DFT results

Task: estimate the r2SCAN meta-GGA result for vacancy-mediated migration of Zn in AlNi in Pm-3m (at a Ni lattice site with a paired Ni vacancy, rich limits bounded by the pure elements or by spontaneously forming vacancies, no competing compounds included) (remark: this method missed its lab check; an upper bound; diffusion in real samples may be far faster).
Answer: E_a for diffusion, equilibrium c_v, Ni-rich 3.87 eV and E_a for diffusion, equilibrium c_v, Al-rich 2.81 eV

Q: What does optB86b-vdW on r2SCAN geometries give for Ag migration by the vacancy mechanism in HfN in Fm-3m (on Hf's site, paired with a vacancy of Hf, rich limits set by the pure elements or spontaneous vacancies, ignoring other compounds) (remark: the same calculation in r2SCAN missed its lab check; diffusion in real samples may be far faster)?
A: The E_a for diffusion, equilibrium c_v, Hf-rich is 5.27 eV and the E_a for diffusion, equilibrium c_v, N-rich is 3.61 eV.

Task: estimate the PBEsol on r2SCAN geometries result for Ni migration by the vacancy mechanism in RuAl in Pm-3m (on Ru's site, paired with a vacancy of Ru, rich limits set by the pure elements or spontaneous vacancies, ignoring other compounds) (remark: the same calculation in r2SCAN missed its lab check; diffusion in real samples may be far faster).
Answer: E_a for diffusion, equilibrium c_v, Ru-rich 4.11 eV and E_a for diffusion, equilibrium c_v, Al-rich 2.86 eV